Formula & Case & Theory & Remark & Segregation energy from the tenth atomic layer to the fourth atomic layer (negative if favourable) [eV] & Segregation energy from the tenth atomic layer to the sixth atomic layer (negative if favourable) [eV] & Segregation energy from the tenth atomic layer to the eighth atomic layer (negative if favourable) [eV] \\
\hline
H-terminated InP(001)-(2×2) & neutral Ge atom on In's site, one H atom per surface dimer, 1.39 nm² supercell & RPBE//r²SCAN+rVV10 & r2SCAN+rVV10 missed its lab check & -0.27 & -0.06 & -0.01 \\